First-principles data

[r²SCAN+U] NiFeVO4 [No. 62]: magnetization M = 0.00 μB/atom; vs experiment: NiFeVO4 (spinel, Fd-3m): saturation moment per atom 0.1 μB